Simulation summary

When an O atom (bonded to 2 In and 2 Zn; 3.76 Å from the defect) at an O vacancy (charge 0; the missing O was bonded to 1 In, 1 Ga and 1 Zn; nearest metals Ga at 1.8 Å, In at 2.1 Å, Zn at 2.4 Å, Ga at 2.8 Å and Ga at 3.2 Å) in amorphous InGaZnO4 is calculated with r2SCAN meta-GGA (remark: not checked against measurements; a learned potential made the glass; it may ionize in a larger cell; with the core hole its sign may differ), the initial-state oxygen 1s core-electron binding energy minus its mean value in the film without defects is 0.29 eV and the O 1s binding energy shift in the initial-state approximation, relative to the same atom without the defect is 0.15 eV.
When a surface Ti atom (bonded to 6 Si, and to F and N of the adsorbate; 0.1 Å above the adsorbate-free surface's top heavy atom) beside reacted NF3 (split into N (on Si and Ti), F (on Si) and 2 × F (on Ti)) on bare C54-TiSi2(001) (coverage 0.64 per nm²) is calculated with RPBE ΔSCF on r2SCAN+rVV10 geometries (remark: its lab check passed, but had no case like this; the thin slab distorts; the surface is metastable, as it has a lower form; its calibration, in a metal, may not carry over; other products may be lower), the Fermi-referenced Ti 2p3/2 XPS binding energy calibrated to a single measured peak is 454.61 eV.